Calculated properties

## orthorhombic VPd (No. 62), (100) slab, 9.2 Å slab
MEAM (force field) results
surface energy per unit area: 2.2 J m⁻²

## tetragonal Pt₃Pd₂ (No. 139), (110) slab, 5.8 Å slab
rev-vdW-DF2 results
remark: doubtful: it includes the strain energy of another functional's geometry
surface energy per unit area: 2.1 J m⁻²

## hexagonal NbAu₂ (No. 191), (10-10) slab, 4.0 Å slab
LDA results
remark: doubtful: it includes the strain energy of another functional's geometry
surface energy per unit area: 2.2 J m⁻²

## orthorhombic Zn₃STe₂ (No. 44), (010) slab, 12.4 Å slab
Stillinger-Weber (force field) results
surface energy per unit area: 0.8 J m⁻²

## tetragonal MoPtNi₂ (No. 119), (100) slab, 7.3 Å slab
GGA-PBEsol results
surface energy per unit area: 2.9 J m⁻²

## tetragonal AgSn (No. 87), (110) slab, 15.0 Å slab
LDA results
remark: doubtful: it includes the strain energy of another functional's geometry
surface energy per unit area: 0.6 J m⁻²

## orthorhombic ordered Hg₀.₅Zn₀.₅S (No. 31), (010) slab, 8.0 Å slab
HSE06 results
surface energy per unit area: 0.2 J m⁻²

## monoclinic Ba₂Hf₃O₈ (No. 12), (110) slab, 11.4 Å slab
r²SCAN results
surface energy per unit area: 1.0 J m⁻²